According to r²SCAN+U+rVV10, Tl$_{3}$Fe$_{2}$Br$_{2}$Cl$_{7}$ (Cm, monoclinic) has a net magnetic moment of 0.0 μB/atom.
At the r²SCAN+U level, AcVO$_{4}$ (I4$_{1}$/amd, tetragonal) shows a net magnetic moment of 0.0 μB/atom.
According to r²SCAN+rVV10, TlCaAgTe2 (I-4m2) has a net magnetic moment of 0.0 μB/atom.
According to r²SCAN+rVV10, HfZrO2S2 (R-3m) has a net magnetic moment of 0.0 μB/atom.
At the r2SCAN level, YCo$_{3}$B$_{2}$ (P6/mmm, hexagonal) shows a net magnetic moment of 0.0 μB/atom.
According to PBE, Li7ZnSi (P-3m1) has a net magnetic moment of 0.0 μB/atom.
According to r2SCAN, KSi$_{2}$BS$_{6}$ (C2, monoclinic) has a net magnetic moment of 0.0 μB/atom.
According to PBE, FeTa$_{2}$O$_{6}$ (Immm, orthorhombic) has a net magnetic moment of 0.0 μB/atom.
At the r2SCAN level, YMg$_{2}$F$_{7}$ (P$\bar{3}$1m, trigonal) shows a net magnetic moment of 0.0 μB/atom.
At the PBE level, Sc2PdPt3Al2 (Pn-3m) shows a net magnetic moment of 0.0 μB/atom.
According to HSE06, ordered Ba$_{0.5}$Ca$_{0.5}$CO$_{3}$ (R$\bar{3}$m, rhombohedral) has a net magnetic moment of 0.0 μB/atom.
At the r²SCAN+U level, LiFeO$_{2}$ (P4$_{3}$2$_{1}$2, tetragonal) shows a net magnetic moment of 0.0 μB/atom.